formula & system & method & remark & defect level (0/-1) above EV of a-ZrO2 [eV] \\
\hline
O vacancy decorated with 2 H atoms near the amorphous ZrO2/amorphous Al2O3 interface & 0.1 Å from interface 1 on the amorphous Al2O3 side & HISS & one site in one model; the glass itself may hold the carrier; the same calculation in HSE06 missed its lab check & 5.21 \\